DFT results

LAK with a full core hole on r2SCAN geometries gives an O atom (neighbours Ga at 1.85 Å (which has 4 O), Ga at 1.96 Å (4 O), Zn at 2.00 Å (4 O); 2.29 Å from the defect) at an O vacancy (charge +2; the missing O was bonded to 1 In, 1 Ga and 1 Zn; nearest metals In at 1.9 Å, Zn at 2.0 Å, Ga at 2.5 Å, Ga at 3.1 Å and Ga at 3.3 Å) in a-InGaZnO4 obtained at a quenching rate of 270 K ps⁻¹ (1 eV smearing, energy calibration from the experimental ZnO peak position) (remark: not checked against measurements; a learned potential made the glass) an absolute height of the 1st of 3 peaks in the oxygen K-edge absorption spectrum of 1.33 Mb, an oxygen K-edge photoabsorption cross section at peak 2 of 3 of 0.46 Mb and an O K-edge XAS peak height (absolute cross section, 3rd of 3 peaks) of 0.40 Mb.